compound, space group, method, ρ_calc [g cm⁻³], average nearest-neighbor distance ⟨dNN⟩ [Å], a [Å], b-axis length [Å], length of lattice vector c [Å], "⟨dNN⟩ (Zr site, 6-fold coordination) [Å]"
orthorhombic BaSrZr₂O₆, "Imm2, orthorhombic", PBEsol, 5.896, 2.191, 5.858, 8.238, 5.875, 2.095